Calculated properties

Ba2UCu2S5 (#12), neutral V_Cu, 30-atom simulation cell | r²SCAN | total magnetic moment per cell 5.002 μ_B | largest on-site spin moment 1.905 μ_B